{"compound": "SnPd₆La₂", "space_group": "P3̄m1", "system": "(101̄0) slab, 9.9 Å film", "method": "r²SCAN", "average nearest-neighbour interatomic distance [Å]": 2.694, "z_max − z_min of the slab's atomic positions [Å]": 8.155, "minimum distance between any two atoms [Å]": 2.571}